Simulation summary

formula; symmetry; functional; lightness (L*); a*; b* (CIELAB color); CIELAB chroma C*
Sc3AlO; Pm-3m; r²SCAN; 81; -3; 3; 4
La₅Ni₂Cu₅; C2/m; r²SCAN; 80; 0.00; 4; 4
LaMg6Ag; R-3m; r²SCAN; 90; -4; 6; 7
Y₃IrIn₃Si₂; P6̄2m; r²SCAN; 75; 4; -3; 5
DyCuIn; P6̄2m; r²SCAN; 77; -1; 3; 4
Sc₄Pt₂Au; R3̄m; r²SCAN; 73; 3; 24; 24
Sr₆ZnIn₅; Cmmm; r²SCAN; 81; 1; -3; 3
YPt₂Zn₄; P4₂/mnm; r²SCAN; 81; 3; 12; 12
Ca2AuAl; Amm2; r²SCAN; 83; 0.00; 11; 11
CaLaAgIn; F4̄3m; r²SCAN; 82; -8; 5; 10
YCo₄Si; P6̄m2; r²SCAN; 83; 1; 7; 7
Zr₃PdN; Cmcm; r²SCAN; 79; -5; 10; 11